Simulation summary

formula  space group  case  method  result
orthorhombic ordered Hf0.5Zr0.5O2 (1 0 0)  Pmmn  7.1 Å thick  GGA-PBEsol  IP 5.85 eV
trigonal Ta2TiC3 (10-10)  P-3m1  8.2 Å thick  PET-MAD-S 1.6 (machine-learned potential)  surface formation energy 4.04 J/m^2